First-principles data

PtNa2Se2 (space group Cmc21, orthorhombic), Dy on the Na site (Dy_Na), 4a site, fractional coordinates 0, 0.06, 0, growth limit where the defect forms most readily
functional: r2SCAN with HSE06 band edges
remark: further charges may be stable
energy of formation for net charge +2 with the electron chemical potential at the VBM: 0.11 eV
energy of formation for net charge +1 with the electron chemical potential at the VBM: 1.46 eV
energy of formation for net charge 0 with the electron chemical potential at the VBM: 3.15 eV

β-Ga2O3 (space group C2/m, monoclinic), complex of C on the O site and Be on the Ga site (C_O–Be_Ga)
functional: DFT-r2SCAN
remark: Be_Ga–C_O(+5) has rearranged away from the named sites; Be_Ga–C_O(+5) may not be converged
binding energy (isolated defects minus complex) for Be_Ga^+1 + C_O^+4 ⇌ (Be_Ga–C_O)^+5: 4.48 eV

(100)-oriented tetragonal perovskite TaSrO2N surface, top layer O, then SrTaN
functional: DFT-r2SCAN
specific surface energy: 1.3 J/m²

(110)-oriented Cs3SbO3 surface (space group P213, cubic), top layer O, then CsO2, from the bulk band edges
functional: DFT-HSE06
ionisation energy: 4.5 eV

alpha-CaB2H8 (space group Fddd, orthorhombic)
functional: DFT-r2SCAN
distance between the nearest boron and hydrogen atoms: 1.21 angstrom
distance between the nearest calcium and hydrogen atoms: 2.31 angstrom

Mg0.25Mn0.75CuSb (space group F-43m, cubic), random alloy
functional: DFT-r2SCAN
ΔEf: -0.2 eV atom⁻¹

MoS2, Fe_i diffusion, bulk 2H, neutral, unpaired electrons: 2
functional: DFT-r2SCAN
remark: By the program's test, r2SCAN's top is a crossing of two electronic states, and not a smooth saddle; In r2SCAN, at the highest saddle, 1.0 electrons are in levels that lie above the host's conduction edge or under 0.15 eV below it, so they may be the host's, and the defect may not hold this charge there; this method missed its lab check
migration energy within the (0 0 1) plane: 0.63 eV

ThCuTlSe3 (space group Cmcm, orthorhombic), native Se interstitial (Se_i), optimal growth conditions for forming the defect
functional: r2SCAN+rVV10 with HSE06 band edges
remark: further charges may be stable
ΔHf (EF = E_VBM + Eg/2): 1.03 eV

BiY3O7 (space group P-1, triclinic), native Bi interstitial (Bi_i), μi fixed by the host's decomposition phases
functional: r2SCAN with HSE06 band edges
remark: further charges may be stable
ΔHf (EF = E_VBM + Eg/2): 4.75 eV

(10-11)-oriented YF3 surface (space group P-3c1, trigonal), top layer 2 F, then F, from the bulk band edges
functional: DFT-HSE06
electron affinity (EA): 1.7 eV

Ca4As3 (space group Pbam), P on As's site, site 8i at 0.16 0.18 0.23
functional: DFT-HSE06
(+2/0) level relative to the valence band maximum: 0.24 eV
(+2/0) level's depth below the conduction band minimum: 0.89 eV

BAs, vacancy-assisted diffusion of substitutional S on As sites, zinc-blende, neutral
functional: CCSD(T) embedded in RPA+
remark: In r2SCAN the search met a form with two or more host atoms on other elements' sites, 4.0 eV under the path's top; The program warned of excitonic_instability at the lowest form or on the highest hop, so an electronic state may not be the lowest; At the highest saddle the closed shell isn't the lowest electronic state; HSE06's own value at that k-point differs by 0.63 eV from that with the cell's usual sampling, so the defect's levels disperse or its state differs; The program warned of gap_may_close; The region's orbitals weren't clearly set apart from the rest in both structures, so the two regions may not be alike; The program warned of embedding_orbital_count_uncertain and gap_may_close; this method missed its lab check
energy barrier for migration in three dimensions: 6.11 eV